[ωB97M-V//r2SCAN+rVV10] CaF2 (111), reaction Ca(Me2amd)* + F* + H(Me2amd)(g) → Ca(Me2amd)2* + HF(g) (Me2amd = N,N'-dimethylacetamidinate) at a top Ca atom (originally bonded to 7 F), 1.52 nm² surface cell (remark: not checked against measurements; a state may be metastable): energy change on ligand uptake = 1.16 eV
[r2SCAN+rVV10] SnF4 (001), reaction Sn* + PEt3(g) → Sn(PEt3)* at a top Sn atom (originally bonded to 6 F), 1.65 nm² surface cell (remark: not checked against measurements; a state may be metastable): energy change on ligand uptake = -2.77 eV
[RPBE//r2SCAN+rVV10] hexacoordinate site on the (01-12) face of GaF3, reaction GaBr* + F* + HBr(g) → GaBr2* + HF(g) at a top Ga atom (originally bonded to 6 F), 2.01 nm² surface cell (remark: not checked against measurements; a state may be metastable): energy change on ligand uptake = 0.38 eV
[RPBE//r2SCAN+rVV10] fivefold-coordinated site on FeF3(01-12), reaction FeCl* + F* + HCl(g) → FeCl2* + HF(g) at a top Fe atom (originally bonded to 5 F), 1.33 nm² surface cell (remark: not checked against measurements; a state may be metastable): energy change on ligand uptake = 0.60 eV
[RPBE//r2SCAN+rVV10] F-covered monoclinic HfO2(-111), 18.3 F atoms/nm², reaction HfCl2* + F* + HCl(g) → HfCl3* + HF(g) at a top Hf atom (originally bonded to 6 F; already out on the surface, 6.3 Å from its lattice site), surface: rebuilt, cell area: 1.31 nm² (remark: not checked against measurements; the surface has many rebuilt forms, and lower ones may exist; the surface is metastable, as it has a lower form): energy change on ligand uptake = 0.36 eV